Crystal & Symmetry & System & Method & Result \\
\hline
C14 NbCo2 & P63/mmc & Hf substituting for Nb, 1 in 12 & GGA-PBEsol & average DOS within approximately ±0.4 eV of the Fermi level 1.443 states/eV per atom; spin polarization around the Fermi energy -6.88 %; total spin moment per cell 9.443 μB; highest spin magnetic moment among all atomic sites 0.611 μB \\
Ti₃Rh₂In₃ & No. 189 & neutral In-on-Ti antisite defect, periodic cell with 24 atoms & r²SCAN & average DOS within approximately ±0.4 eV of the Fermi level 0.577 states/eV per atom \\
Sr3Ag9Zn2 & Immm & Ca substituting for Sr (16-fold site), 16.7% Ca & HISS & average DOS within approximately ±0.4 eV of the Fermi level 0.317 states/eV per atom \\
Hf5Ge3 & P63/mcm & Al substituting for Ge, 1 in 12 & GGA-PBEsol & average DOS within approximately ±0.4 eV of the Fermi level 0.490 states/eV per atom \\
Pd₄GaAl₃ & No. 146 & neutral Pd-on-Ga antisite defect, periodic cell with 32 atoms & r2SCAN+SOC & average DOS within approximately ±0.4 eV of the Fermi level 0.344 states/eV per atom \\
Nb₂Si₃C₅ & No. 156 & Sb incorporated on the Si sublattice (site 3 of 3), with 16.7% antimony & HISS & average DOS within approximately ±0.4 eV of the Fermi level 0.200 states/eV per atom \\
Mg₆CuGa & No. 38 & Li incorporated on the Mg sublattice (site 2 of 4), sublattice concentration 1/24 & GGA-PBEsol & average DOS within approximately ±0.4 eV of the Fermi level 0.335 states/eV per atom \\
Nb₂CN & No. 36 & As incorporated on the N sublattice, sublattice concentration 1/8 & LDA & average DOS within approximately ±0.4 eV of the Fermi level 0.546 states/eV per atom \\
L11 PtCu & - & Fe incorporated on the Cu sublattice, sublattice concentration 1/16 & TASK & average DOS within approximately ±0.4 eV of the Fermi level 0.460 states/eV per atom; spin polarization around the Fermi energy -12.84 %; total spin moment per cell 4.152 μB; highest spin magnetic moment among all atomic sites 3.608 μB \\
ScGe₂BiTe₅ & No. 160 & - & MS-PBEl & average DOS within approximately ±0.4 eV of the Fermi level 0.214 states/eV per atom \\
MgW₂O₆ & No. 31 & - & r²SCAN & average DOS within approximately ±0.4 eV of the Fermi level 0.334 states/eV per atom \\
TaVW₄Mo₂ & No. 115 & - & r²SCAN & average DOS within approximately ±0.4 eV of the Fermi level 0.433 states/eV per atom \\
W₇Mo & No. 166 & - & HSE & average DOS within approximately ±0.4 eV of the Fermi level 0.337 states/eV per atom \\
V₆MnIn & No. 200 & neutral In monovacancy, periodic cell with 32 atoms & r²SCAN & average DOS within approximately ±0.4 eV of the Fermi level 1.143 states/eV per atom \\
ZrTi₂Ni₉ & No. 166 & - & r²SCAN & average DOS within approximately ±0.4 eV of the Fermi level 0.308 states/eV per atom \\
Ti₅Ge₂Si & No. 69 & neutral Si-on-Ti antisite defect (11-fold site), periodic cell with 32 atoms & GGA-PBEsol & average DOS within approximately ±0.4 eV of the Fermi level 0.950 states/eV per atom \\
Nb₂V₃Al & No. 166 & Hf incorporated on the vanadium sublattice, sublattice concentration 1/12 & r2SCAN+SOC & average DOS within approximately ±0.4 eV of the Fermi level 0.988 states/eV per atom \\
W₂V₂S₅Se₃ & No. 156 & Ta incorporated on the W sublattice (site 2 of 2), sublattice concentration 1/6 & vdW-DF2 & average DOS within approximately ±0.4 eV of the Fermi level 0.325 states/eV per atom; spin polarization around the Fermi energy -28.68 %; total spin moment per cell 5.647 μB; highest spin magnetic moment among all atomic sites 1.084 μB \\
Ta₄ZnGaC₂ & No. 187 & Sn incorporated on the Ga sublattice, sublattice concentration 1/4 & r2SCAN+rVV10 & average DOS within approximately ±0.4 eV of the Fermi level 0.367 states/eV per atom \\
CaAu₂In & No. 225 & neutral Au-on-In antisite defect, periodic cell with 32 atoms & HSE12 & average DOS within approximately ±0.4 eV of the Fermi level 0.292 states/eV per atom \\
NiAg₂Al₅ & No. 160 & Au incorporated on the Ag sublattice (next to 6 Ag and 6 Al), sublattice concentration 1/8 & OFR2 & average DOS within approximately ±0.4 eV of the Fermi level 0.427 states/eV per atom \\
TaIr & No. 51 & Sb incorporated on the Ta sublattice (site 1 of 2), sublattice concentration 1/12 & HSE & average DOS within approximately ±0.4 eV of the Fermi level 0.575 states/eV per atom \\
Y₂Pt₄InGa & No. 164 & Zn incorporated on the Pt sublattice (next to 3 Ga, 4 Pt and 4 Y), with 6.25% zinc & MS0 & average DOS within approximately ±0.4 eV of the Fermi level 0.479 states/eV per atom \\
Mg₄IrPdGe₂ & No. 187 & - & HSE & average DOS within approximately ±0.4 eV of the Fermi level 0.165 states/eV per atom \\
TiNb₂TaC₄ & No. 123 & - & GGA-PBEsol & average DOS within approximately ±0.4 eV of the Fermi level 0.343 states/eV per atom \\
La2Pd3ZnGe4 & C222 & Cu substituting for Ge (site 2 of 3), 1 in 12 & HSEsol & average DOS within approximately ±0.4 eV of the Fermi level 0.333 states/eV per atom \\
Hf3Zn3N & Fd-3m & Nb substituting for Hf, 1 in 12 & HSE & average DOS within approximately ±0.4 eV of the Fermi level 0.453 states/eV per atom \\
Ta₄MoSe₁₀ & No. 8 & Nb incorporated on the Ta sublattice (site 3 of 4), sublattice concentration 1/12 & HSE06+D3(BJ) & average DOS within approximately ±0.4 eV of the Fermi level 0.441 states/eV per atom \\
HfTiGe & No. 157 & neutral Ge monovacancy (next to 6 Hf and 3 Ti), periodic cell with 27 atoms & HSE12s & average DOS within approximately ±0.4 eV of the Fermi level 0.501 states/eV per atom \\
BaSrPtGe & No. 160 & Ga incorporated on the Ge sublattice, sublattice concentration 1/7 & r²SCAN & average DOS within approximately ±0.4 eV of the Fermi level 0.724 states/eV per atom \\
MgAg₅Zn₂ & No. 140 & - & HSE & average DOS within approximately ±0.4 eV of the Fermi level 0.238 states/eV per atom \\
NbW₂SnS₈ & No. 156 & neutral W monovacancy (site 2 of 2), periodic cell with 36 atoms & HSE12s+SOC & average DOS within approximately ±0.4 eV of the Fermi level 0.204 states/eV per atom \\